DFT results

With r2SCAN with semicore states, we obtain for an O atom (bonded to 2 In and 2 Zn at 1.94 to 2.17 Å) in a-InGaZnO (In:Ga:Zn = 2:1:2) (defect-free, quenched sample 5) (remark: such values missed their lab check; a learned potential made the glass) a ¹⁷O C_Q of -1.88 MHz.

Calculations on an O atom (bonded to 2 In and 2 Zn; 3.34 Å from the defect) at interstitial H (charge -1; as a hydroxyl; nearest metals Ga at 2.5 Å, Zn at 2.6 Å, Zn at 2.6 Å, Zn at 2.9 Å and Ga at 2.9 Å) in a-InGaZnO (In:Ga:Zn = 1:1:4) with HSE06 on r2SCAN geometries (remark: such values missed their lab check; a learned potential made the glass; it may ionize in a larger cell; metals trap two of the electrons, and in HSE06 such forms are almost never as stable as charge +1; the sign means little, as η is near 1) yield a ¹⁷O C_Q of 2.19 MHz.

With HSE06 on r2SCAN geometries, we obtain for an O atom (bonded to 2 In and 2 Ga; 2.71 Å from the defect) at an O vacancy holding two H (charge 0; as two H on metals; the missing O was bonded to 2 In, 1 Ga and 1 Zn; nearest metals Zn at 1.7 Å, Ga at 2.0 Å, In at 2.8 Å, In at 2.8 Å and In at 3.2 Å) in a-InGaZnO (In:Ga:Zn = 3:2:1) (remark: such values missed their lab check; a learned potential made the glass; includes a lasting rearrangement of the glass) a ¹⁷O C_Q of 4.15 MHz.

With r²SCAN, we obtain for an O atom (bonded to 1 Ga and 3 Zn; 3.20 Å from the defect) at an O vacancy holding one H (charge -1; as H on metal; the missing O was bonded to 1 Ga and 3 Zn; nearest metals Zn at 1.7 Å, Ga at 1.8 Å, Zn at 2.1 Å, Zn at 2.1 Å and Ga at 3.4 Å) in a-InGaZnO (In:Ga:Zn = 1:3:6) (remark: such values missed their lab check; a learned potential made the glass; it may ionize in a larger cell; metals trap two of the electrons, and in HSE06 such forms are almost never as stable as charge +1) a ¹⁷O C_Q of 2.87 MHz and an asymmetry parameter of the nuclear quadrupole interaction of 0.65.

With r²SCAN, we obtain for an O atom (bonded to 4 In; 2.55 Å from the defect) at interstitial H (charge -1; as H on metal; nearest metals In at 1.8 Å, In at 2.0 Å, In at 3.0 Å, In at 3.4 Å and Ga at 3.5 Å) in amorphous oxide of In and Ga in the atomic ratio 2:1 (remark: such values missed their lab check; a learned potential made the glass; usually not the lowest form at this charge; includes a lasting rearrangement of the glass) a ¹⁷O C_Q of 1.78 MHz and an asymmetry parameter of the nuclear quadrupole interaction of 0.78.

With LAK on r2SCAN geometries, we obtain for an O atom (bonded to 3 Ga; 3.55 Å from the defect) at an O vacancy holding one H (charge -1; as H on metal; the missing O was bonded to 1 In, 1 Ga and 1 Zn; nearest metals In at 1.8 Å, Zn at 2.1 Å, Ga at 2.3 Å, In at 3.2 Å and In at 3.3 Å) in a-InGaZnO (In:Ga:Zn = 2:3:1) (remark: such values missed their lab check; a learned potential made the glass; it may ionize in a larger cell; metals trap two of the electrons, and in HSE06 such forms are almost never as stable as charge +1; includes a lasting rearrangement of the glass) a ¹⁷O C_Q of 5.43 MHz.

With r²SCAN, we obtain for an O atom (bonded to 1 In and 2 Ga; 3.12 Å from the defect) at an O vacancy with one H 2.4 Å away (charge -1; as H on metal; the missing O was bonded to 1 In and 2 Ga; the metals nearest to the vacant site are Ga at 1.3 Å, In at 1.9 Å, Ga at 2.2 Å, Ga at 3.6 Å and In at 3.6 Å) in amorphous oxide of In and Ga in the atomic ratio 1:1 (remark: such values missed their lab check; a learned potential made the glass; metals trap two of the electrons, and in HSE06 such forms are almost never as stable as charge +1) a ¹⁷O C_Q of 5.30 MHz and an asymmetry parameter of the nuclear quadrupole interaction of 0.45.

Calculations on an O atom (bonded to 3 In; 2.48 Å from the defect) at an O vacancy (charge +2; the missing O was bonded to 3 In and 1 Zn; nearest metals In at 2.5 Å, In at 2.6 Å, Zn at 2.7 Å, In at 2.9 Å and In at 3.4 Å) in a-InGaZnO (In:Ga:Zn = 3:1:1) with r²SCAN (remark: such values missed their lab check; a learned potential made the glass) yield a ¹⁷O C_Q of 4.52 MHz and an asymmetry parameter of the nuclear quadrupole interaction of 0.83.

With HSE06 on r2SCAN geometries, we obtain for an O atom (bonded to 2 In and 1 Ga; 2.17 Å from the defect) at interstitial H (charge +1; as a hydroxyl; nearest metals Ga at 2.4 Å, Ga at 2.5 Å, In at 3.0 Å, Ga at 3.2 Å and Ga at 3.3 Å) in amorphous oxide of In and Ga in the atomic ratio 1:2 (remark: such values missed their lab check; a learned potential made the glass; includes a lasting rearrangement of the glass) a ¹⁷O C_Q of 4.19 MHz.

With LAK on r2SCAN geometries, we obtain for an O atom (bonded to 1 In, 1 Ga and 1 Zn; 2.93 Å from the defect) at an O vacancy holding one H (charge +1; as H on metal; the missing O was bonded to 1 In and 2 Zn; nearest metals Zn at 1.9 Å, Zn at 2.0 Å, In at 2.1 Å, In at 3.3 Å and Ga at 3.4 Å) in amorphous In-Ga-Zn oxide (In:Ga:Zn = 3:1:2) (remark: such values missed their lab check; a learned potential made the glass; the sign means little, as η is near 1) a ¹⁷O C_Q of 3.66 MHz.

Calculations on an O atom (bonded to 1 Ga and 2 Zn; to 2 Ga and 1 Zn without the defect; 3.28 Å from the defect) at an O vacancy holding two H (charge 0; as two H on metals; the missing O was bonded to 2 Ga and 1 Zn; nearest metals Ga at 1.8 Å, Zn at 2.0 Å, Zn at 3.0 Å, Zn at 3.1 Å and Ga at 3.2 Å) in amorphous oxide of Ga and Zn in the atomic ratio 1:1 with HSE06 on r2SCAN geometries (remark: such values missed their lab check; a learned potential made the glass; includes a lasting rearrangement of the glass) yield a ¹⁷O C_Q of -5.15 MHz.

Calculations on an O atom (bonded to 3 In and 1 Zn; 2.87 Å from the defect) at interstitial H (charge -1; as a hydroxyl; nearest metals Zn at 2.4 Å, In at 2.6 Å, In at 2.6 Å, In at 2.7 Å and In at 2.9 Å) in amorphous In-Zn oxide (In:Zn = 5:1) with r²SCAN (remark: such values missed their lab check; a learned potential made the glass; metals trap two of the electrons, and in HSE06 such forms are almost never as stable as charge +1; includes a lasting rearrangement of the glass) yield a ¹⁷O C_Q of -1.44 MHz and an asymmetry parameter of the nuclear quadrupole interaction of 0.71.

Calculations on an O atom (bonded to 3 Ga; 2.51 Å from the defect) at an O vacancy holding one H (charge -1; as H on metal; the missing O was bonded to 1 In and 2 Ga; nearest metals Ga at 1.6 Å, In at 1.7 Å, Ga at 2.2 Å, Ga at 3.3 Å and In at 3.4 Å) in amorphous oxide of In and Ga in the atomic ratio 1:5 with r²SCAN (remark: such values missed their lab check; a learned potential made the glass; metals trap two of the electrons, and in HSE06 such forms are almost never as stable as charge +1; includes a lasting rearrangement of the glass) yield a ¹⁷O C_Q of 4.12 MHz and an asymmetry parameter of the nuclear quadrupole interaction of 0.77.

With LAK on r2SCAN geometries, we obtain for an O atom (bonded to 3 In and 1 Zn; 2.65 Å from the defect) at an O vacancy holding one H (charge -1; as H on metal; the missing O was bonded to 3 In and 1 Zn; nearest metals In at 2.1 Å, In at 2.1 Å, Zn at 2.2 Å, In at 2.6 Å and Zn at 3.7 Å) in a-InGaZnO (In:Ga:Zn = 10:1:1) (remark: such values missed their lab check; a learned potential made the glass; it may ionize in a larger cell; metals trap two of the electrons, and in HSE06 such forms are almost never as stable as charge +1) a ¹⁷O C_Q of 1.97 MHz.

Calculations on an O atom (bonded to 2 In and 2 Zn at 1.96 to 2.37 Å) in a-InGaZnO (In:Ga:Zn = 2:1:3) (defect-free, quenched sample 3) with LAK on r2SCAN geometries (remark: such values missed their lab check; a learned potential made the glass) yield a ¹⁷O C_Q of 2.38 MHz.

Calculations on an O atom (of a hydroxyl; neighbours Zn at 2.04 Å (which has 4 O), In at 2.16 Å (6 O), Zn at 2.20 Å (5 O); H at 0.974 Å; 0.97 Å from the defect) at interstitial H (charge +1; as a hydroxyl; nearest metals Zn at 2.4 Å, Zn at 2.5 Å, Zn at 2.5 Å, In at 2.6 Å and Zn at 2.6 Å) in amorphous oxide of In and Zn in the atomic ratio 1:2 with HSE06 on r2SCAN geometries (remark: such values missed their lab check; a learned potential made the glass) yield a ¹⁷O C_Q of -5.60 MHz and an asymmetry parameter of the nuclear quadrupole interaction of 0.32.

With r²SCAN, we obtain for an O atom (bonded to 4 In; 2.92 Å from the defect) at an O vacancy (charge 0; the missing O was bonded to 3 In; nearest metals In at 1.5 Å, In at 2.2 Å, In at 2.6 Å, In at 3.5 Å and Zn at 3.5 Å) in a-InGaZnO (In:Ga:Zn = 5:1:6) (remark: such values missed their lab check; a learned potential made the glass; includes a lasting rearrangement of the glass) a ¹⁷O C_Q of 2.96 MHz and an asymmetry parameter of the nuclear quadrupole interaction of 0.62.

With LAK on r2SCAN geometries, we obtain for an O atom (bonded to 2 In and 2 Zn; to 2 In and 1 Zn without the defect; 3.45 Å from the defect) at interstitial H (charge -1; as a hydroxyl; nearest metals Zn at 2.5 Å, Zn at 2.5 Å, Zn at 2.5 Å, Zn at 2.6 Å and Zn at 3.1 Å) in amorphous oxide of In and Zn in the atomic ratio 1:5 (remark: such values missed their lab check; a learned potential made the glass; it may ionize in a larger cell; metals trap two of the electrons, and in HSE06 such forms are almost never as stable as charge +1) a ¹⁷O C_Q of 2.86 MHz.

With r²SCAN, we obtain for an O atom (bonded to 1 Ga and 3 Zn; to 1 Ga and 2 Zn without the defect; 3.48 Å from the defect) at an O vacancy holding one H (charge -1; as H on metal; the missing O was bonded to 3 Ga; nearest metals Ga at 1.5 Å, Ga at 1.9 Å, Ga at 2.0 Å, Zn at 2.5 Å and Zn at 3.4 Å) in amorphous Ga-Zn oxide (Ga:Zn = 1:2) (remark: such values missed their lab check; a learned potential made the glass; it may ionize in a larger cell; metals trap two of the electrons, and in HSE06 such forms are almost never as stable as charge +1) a ¹⁷O C_Q of 2.58 MHz and an asymmetry parameter of the nuclear quadrupole interaction of 0.84.

Calculations on an O atom (bonded to 4 In; 3.00 Å from the defect) at an O vacancy with one H 2.8 Å away (charge -1; as H on metal; the missing O was bonded to 3 In; the metals nearest to the vacant site are In at 1.4 Å, Zn at 2.0 Å, Zn at 2.4 Å, In at 2.5 Å and Zn at 3.2 Å) in amorphous In-Zn oxide (In:Zn = 2:1) with HSE06 on r2SCAN geometries (remark: such values missed their lab check; a learned potential made the glass; the structure isn't a minimum in HSE06; it may ionize in a larger cell; metals trap two of the electrons, and in HSE06 such forms are almost never as stable as charge +1) yield a ¹⁷O C_Q of -2.17 MHz.

Calculations on an O atom (bonded to 1 In and 2 Ga at 1.82 to 2.13 Å) in InGaZnO4 (amorphous, quench rate = 3 K/ps) (defect-free, quenched sample 6) with r2SCAN with semicore states (remark: such values missed their lab check; a learned potential made the glass) yield a ¹⁷O C_Q of 5.98 MHz.

With LAK on r2SCAN geometries, we obtain for an O atom (bonded to 5 Zn at 2.00 to 2.19 Å) in amorphous oxide of In and Zn in the atomic ratio 1:3 (defect-free, quenched sample 7) (remark: such values missed their lab check; a learned potential made the glass) a ¹⁷O C_Q of 1.52 MHz.

Calculations on an O atom (bonded to 3 Ga at 1.86 to 2.12 Å) in amorphous oxide of Ga and Zn in the atomic ratio 5:1 (defect-free, quenched sample 8) with r2SCAN with semicore states (remark: such values missed their lab check; a learned potential made the glass) yield a ¹⁷O C_Q of 6.01 MHz.

With r²SCAN, we obtain for an O atom (bonded to 1 In and 3 Zn; 3.23 Å from the defect) at an O vacancy with one H 2.3 Å away (charge -1; as H on metal; the missing O was bonded to 1 In and 3 Zn; the metals nearest to the vacant site are In at 1.9 Å, Zn at 2.0 Å, Zn at 2.2 Å, Zn at 2.2 Å and In at 3.0 Å) in amorphous oxide of In and Zn in the atomic ratio 1:1 (remark: such values missed their lab check; a learned potential made the glass; it may ionize in a larger cell; metals trap two of the electrons, and in HSE06 such forms are almost never as stable as charge +1) a ¹⁷O C_Q of 2.46 MHz and an asymmetry parameter of the nuclear quadrupole interaction of 0.66.

With r²SCAN, we obtain for an O atom (bonded to 2 In, 1 Ga and 1 Zn; 2.90 Å from the defect) at an O vacancy (charge 0; the missing O was bonded to 1 In and 2 Zn; nearest metals Zn at 1.6 Å, In at 1.6 Å, Zn at 1.9 Å, Ga at 3.4 Å and Ga at 3.6 Å) in amorphous In-Ga-Zn oxide (In:Ga:Zn = 1:2:1) (remark: such values missed their lab check; a learned potential made the glass; the sign means little, as η is near 1) a ¹⁷O C_Q of 1.86 MHz and an asymmetry parameter of the nuclear quadrupole interaction of 0.98.

Calculations on an O atom (bonded to 2 In and 1 Ga; 2.70 Å from the defect) at an O vacancy with one H 2.5 Å away (charge -1; as H on metal; the missing O was bonded to 4 In; the metals nearest to the vacant site are In at 1.9 Å, In at 2.0 Å, In at 2.0 Å, In at 2.4 Å and In at 3.7 Å) in a-InGaZnO (In:Ga:Zn = 4:1:1) with HSE06 on r2SCAN geometries (remark: such values missed their lab check; a learned potential made the glass; the structure isn't a minimum in HSE06; it may ionize in a larger cell; metals trap two of the electrons, and in HSE06 such forms are almost never as stable as charge +1; includes a lasting rearrangement of the glass) yield a ¹⁷O C_Q of 6.37 MHz.

Calculations on an O atom (bonded to 1 In, 1 Ga and 1 Zn; 2.00 Å from the defect) at interstitial H (charge +1; as a hydroxyl; nearest metals Ga at 2.5 Å, In at 2.6 Å, In at 2.7 Å, Ga at 2.9 Å and Zn at 3.0 Å) in a-InGaZnO (In:Ga:Zn = 1:1:2) with r²SCAN (remark: such values missed their lab check; a learned potential made the glass; the sign means little, as η is near 1) yield a ¹⁷O C_Q of 4.65 MHz and an asymmetry parameter of the nuclear quadrupole interaction of 0.91.

Calculations on an O atom (bonded to 4 In; 3.90 Å from the defect) at an O vacancy holding two H (charge +2; as one H on metal and a hydroxyl; the missing O was bonded to 3 In and 1 Ga; nearest metals In at 2.1 Å, Ga at 2.2 Å, In at 2.2 Å, In at 2.5 Å and In at 3.4 Å) in amorphous In-Ga oxide (In:Ga = 3:1) with LAK on r2SCAN geometries (remark: such values missed their lab check; a learned potential made the glass) yield a ¹⁷O C_Q of -1.28 MHz.

With r²SCAN, we obtain for an O atom (bonded to 2 Ga and 2 Zn; 3.93 Å from the defect) at interstitial H (charge +1; as a hydroxyl; nearest metals Zn at 2.4 Å, Zn at 2.5 Å, Ga at 2.6 Å, Zn at 2.7 Å and Ga at 3.0 Å) in amorphous oxide of Ga and Zn in the atomic ratio 2:1 (remark: such values missed their lab check; a learned potential made the glass; includes a lasting rearrangement of the glass) a ¹⁷O C_Q of -2.69 MHz and an asymmetry parameter of the nuclear quadrupole interaction of 0.27.

With r2SCAN with semicore states, we obtain for an O atom (bonded to 2 In and 2 Zn at 2.03 to 2.32 Å) in a-InGaZnO (In:Ga:Zn = 5:1:3) (defect-free, quenched sample 5) (remark: such values missed their lab check; a learned potential made the glass) a ¹⁷O C_Q of 4.33 MHz.